S3Y2 (Pnma), (010) facet, 3.8 Å film
functional: HSE06
calculated min. direct gap: 3.871 eV
observed: bulk S3Y2 (monoclinic, P21/m): band gap = 2.58 eV

tetradymite-type Sb2SeTe2 (R-3m), Ge dopant on a Se site, 1 in 7
functional: rev-vdW-DF2
remark: doubtful: it includes the strain energy of another functional's geometry
substitutional energy: 1.7 eV

CoSb2Ti6 (P-62m), neutral Sb vacancy, 27-atom cell, from the pure elements
functional: LDA
remark: doubtful: it includes the strain energy of another functional's geometry
defect formation energy: 4.4 eV

Pd2Ta, (001)-oriented slab, about 12 Å thick
functional: r²SCAN
remark: doubtful
N(E) within ~0.2 eV of E_F: 0.654 states/eV per atom

ordered Cd0.6Zn0.4S0.6Te0.4 (Cm), (010) facet, 6.3 Å film
functional: HISS
calculated bandgap: 3.0 eV

ordered PbSe0.25Te0.75 (Pm), neutral Pb vacancy (site 1 of 4), 32-atom cell
functional: r²SCAN
remark: doubtful: the cells may differ in a second way, such as a distortion that only some of them made, so their differences needn't come from the stated change
mean outward NN displacement Δr around the defect: 0.048 Å
greatest distance moved by any host atom: 0.488 Å

GeIn4S3 (I4/mmm), (100) facet, 13.9 Å film
functional: PBEsol
N(E) within ~0.2 eV of E_F: 0.249 states/eV per atom

B2CLa (R-3m), Ta dopant on a La site (3-fold site), 1 in 6
functional: HSE06
N(E) within ~0.4 eV of E_F: 0.179 states/eV per atom

CoNi6Ge (P-6m2), middle pair
functional: r²SCAN
cell length a: 4.957 Å
cell length c: 8.153 Å
closest separation of the Co atom pair: 4.076 Å

Al7Cu2Hf3 (R-3m)
functional: r2SCAN+SOC
remark: doubtful: it includes the strain energy of another functional's geometry
E_form: -0.4 eV/atom

Pt2NiCu3, (001) film, about 11 Å thick (on the ordered crystal's own axes), with Ru for the outermost Cu
functional: PBEsol
N(E) within ~0.2 eV of E_F: 1.232 states/eV per atom
spin polarization P close to the Fermi level: -5.52 %
largest single-site spin moment (m_max): 1.071 μB

C3Ti2W2 (C2/m)
functional: SCAN+rVV10
remark: doubtful: it includes the strain energy of another functional's geometry
E_form: -0.6 eV/atom

YScN2 (P-3m1), C substituting for N (next to 6 Y), 1 in 24
functional: r2SCAN+D3(BJ)-ATM
remark: doubtful: the moment doesn't fit the electron count, so bands are partly filled on this k-mesh
total spin magnetic moment of the cell: 0.622 μB
largest single-site spin moment (m_max): 0.370 μB

ordered YSc2.5In0.5N4 (P4/mmm)
functional: r²SCAN
cell length a: 4.645 Å
cell length c: 9.217 Å

Ba2Bi2O7 (Imma), Ge dopant on a Bi site (site 1 of 2), 1 in 8
functional: PET-MAD-S 1.6 (machine-learned potential)
substitutional energy: -0.4 eV

ordered Cd0.8Zn0.2O (R3m), Cu dopant on a Zn site, 1 in 4
functional: r²SCAN
calculated E_LUMO − E_HOMO: 0.000 eV